Calculated properties

At the optB88-vdW//rev-vdW-DF2 level, MoF5(a) → MoF4(a) + F(a) on Si-terminated Mo3Si(110) predosed to a coverage of 17.7 Mo atoms/nm² (1.35 nm² cell) (remark: the same calculation in rev-vdW-DF2 missed its lab check on clean surfaces' barriers; an adsorbed state may be short-lived; it may split as it lands; further bonds break past the saddle) shows an activation barrier from the adsorbed reactant of 0.01 eV.
At the RPBE//rev-vdW-DF2 level, the reaction ZrCp2Cl2* → Zr(cyclo[CCHCHCHCH])CpCl2* + H* on Al-terminated D023-ZrAl3(110) shows an activation barrier from the adsorbed reactant of 1.16 eV and an energy of the transition state relative to the gas-phase reactant of 1.15 eV.
At the r²SCAN+rVV10//rev-vdW-DF2 level, the reaction Ir(cod)(Cp)* → Ir(cyclo[CCHCHCHCH])(cod)* + H* on Ir(111) precovered with 7.4 O per nm² (1.61 nm² cell, cod: 1,5-cyclooctadiene) (remark: the same calculation in rev-vdW-DF2 missed its lab check on clean surfaces' barriers; the barrier may be too high, as the path starts above the reactants' lowest state) shows an activation barrier from the adsorbed reactant of 0.80 eV and an energy of the transition state less that on the clean surface, both relative to the gas of 0.52 eV.
According to rev-vdW-DF2, the reaction TaH3Cp2* → TaH3(Cp)* + (Cp)* on N-terminated ε-TaN(10-11) (remark: this method missed its lab check; an adsorbate's ring lies on the surface, and has nearly left its metal; it probably has a faster way to split) has an activation barrier from the adsorbed reactant of 0.54 eV.
At the rev-vdW-DF2 level, the reaction AlH3(N(CH3)3)* → AlH3* + N(CH3)3* on Al-terminated Al3Ta(110) precovered with 7.2 Br per nm² (1.4 nm² cell) (remark: this method missed its lab check on clean surfaces' barriers; the surface itself rearranges; the layer has a lower arrangement that the search missed; may include a further rebuilding of the surface; the saddle is mainly another motion than the bond's breaking) shows an activation barrier from the adsorbed reactant of 0.68 eV.
According to rev-vdW-DF2, the dissociation of Ru(acac)3* into Ru(acac)2* and acac* on Ru(10-15) with 10.6 preadsorbed B atoms per nm² (1.69 nm² cell, acac: acetylacetonate) (remark: this method missed its lab check on clean surfaces' barriers; the surface itself rearranges; the program warned about an electronic state; the search may have missed a lower arrangement of the layer; DFT didn't follow the whole path) has an activation barrier from the adsorbed reactant of 0.70 eV.
At the rev-vdW-DF2 level, the loss of one F atom from adsorbed MoF5 to the Mo(110) surface, leaving MoF4* and F*, at a zinc precoverage of 14.3 atoms per nm² (1.12 nm² cell) (remark: this method missed its lab check on clean surfaces' barriers; the barrier may be too high, as the path starts above the reactants' lowest state) shows an activation barrier from the adsorbed reactant of 0.29 eV, an energy of the transition state relative to the gas-phase reactant of -0.93 eV and an energy of the transition state less that on the clean surface, both relative to the gas of 2.98 eV.
At the rev-vdW-DF2 level, the CC(O)CHC(CF)O* → CC(O)CHC(C)O* + F* step on the (001) face of Al/Cu-terminated η2-CuAl, indexed with b < c < a (remark: this method missed its lab check; the surface itself rearranges) shows an activation barrier from the adsorbed reactant of 0.15 eV.
At the RPBE//rev-vdW-DF2 level, the reaction AlH2(Cp)* → AlH(Cp)* + H* on Al/Ru-terminated RuAl(110) (remark: an adsorbate's ring lies on the surface, and has nearly left its metal; the top lies below the separated reactants or products) shows an activation barrier from the adsorbed reactant of 0.04 eV.
According to RPBE//rev-vdW-DF2, CH3CH(ads) → CH2CH(ads) + H(ads) on HfSi(210) (Si termination, b < c < a setting) has an activation barrier from the adsorbed reactant of 0.84 eV.
At the rev-vdW-DF2 level, SiH2Cl2* → SiH2Cl* + Cl* on Si-precovered Co/Si-terminated CoSi(100) (13.7 Si/nm²) (1.17 nm² cell) (remark: this method missed its lab check on clean surfaces' barriers) shows an activation barrier from the adsorbed reactant of 0.62 eV, a reverse activation barrier from the separately adsorbed products of 1.65 eV and an energy of the transition state relative to the gas-phase reactant of 0.21 eV.
At the optB88-vdW//rev-vdW-DF2 level, the reaction SiH2Cl2* → SiHCl2* + H* on Si-terminated IrSi(011) (axes b < a < c) precovered with 10.2 F per nm² (1.57 nm² cell) (remark: the same calculation in rev-vdW-DF2 missed its lab check on clean surfaces' barriers; the surface itself rearranges; the layer rearranges into a lower form than its reference; an adsorbed state may be short-lived; it may split as it lands; the layer has a lower arrangement that the search missed; counts from the reactant's rearranged layer; the search may have missed a lower arrangement of the layer; may include a further rebuilding of the surface) shows an activation barrier from the adsorbed reactant of 0.52 eV.
At the r²SCAN+rVV10//rev-vdW-DF2 level, the reaction Hf(N(CH3)2)3(NH)* → Hf(N(CH3)2)2(NH)* + N(CH3)2* on Hf/N-terminated HfN(100) (remark: the same calculation in rev-vdW-DF2 missed its lab check) shows an activation barrier from the adsorbed reactant of 1.06 eV.
At the optB88-vdW//rev-vdW-DF2 level, Al(CH2CHCH2)I2* → AlI2* + CH2CHCH2* on Al-terminated NiAl(100) (remark: the same calculation in rev-vdW-DF2 missed its lab check) shows an activation barrier from the adsorbed reactant of 0.44 eV and an energy of the transition state relative to the gas-phase reactant of -3.39 eV.
At the optB88-vdW//rev-vdW-DF2 level, the reaction H2* → 2 H* on Si-terminated CoSi2(111) precovered with 10.8 H per nm² (1.12 nm² cell) (remark: the same calculation in rev-vdW-DF2 missed its lab check on clean surfaces' barriers) shows an activation barrier from the adsorbed reactant of 1.03 eV, a reverse activation barrier from the separately adsorbed products of 1.58 eV and an energy of the transition state relative to the gas-phase reactant of 0.95 eV.
At the r²SCAN+rVV10//rev-vdW-DF2 level, the reaction HI* → H* + I* on Si-terminated TaSi2(10-12) precovered with 6.5 I per nm² (1.53 nm² cell) (remark: the same calculation in rev-vdW-DF2 missed its lab check on clean surfaces' barriers; the surface itself rearranges; an adsorbed state may be short-lived; the barrier may be too high, as the path starts above the reactants' lowest state; the layer rearranges into a higher form than its reference, and a lower one may exist; the search may have missed a lower arrangement of the layer) shows an activation barrier from the adsorbed reactant of 1.29 eV.